Q: What does PBE+D3(BJ) give for the (11-20) surface of CaHCl in P63/mmc (3.8 Å film) (remark: doubtful: it includes the strain energy of another functional's geometry)?
A: The γ_surf is 0.5 J m-2.

Task: estimate the PBE+D3(BJ) result for the (100) face of CuSn4AuBi4 in C2 (6.6 Å film) (remark: doubtful: it includes the strain energy of another functional's geometry).
Answer: γ_surf 0.6 J m-2

Task: estimate the PET-OMat-S (machine-learned potential) result for the (11-20) surface of Al2PAs in R3m (7.9 Å film).
Answer: γ_surf 0.8 J m-2

Q: What does MACE-MPA-0 (machine-learned potential) give for the (0001) surface of Rh2O3 in R-3c (9.4 Å film)?
A: The γ_surf is 0.8 J m-2.

Task: estimate the GGA-PBE result for the (001) surface of NdO in Fm-3m (5.0 Å film).
Answer: γ_surf 0.7 J m-2

Q: What does SevenNet-0 (machine-learned potential) give for the (010) face of GeSi2C2Sn in Cm (3.4 Å film)?
A: The γ_surf is 0.8 J m-2.

Q: What does PET-OMat-S (machine-learned potential) give for the (110) surface of Heusler MnCo2Si in Fm-3m (3.9 Å film)?
A: The γ_surf is 2.2 J m-2.

Q: What does GGA-PBEsol give for the (100) surface of T′-La2CuO4 in I4/mmm (9.9 Å film)?
A: The γ_surf is 1.1 J m-2.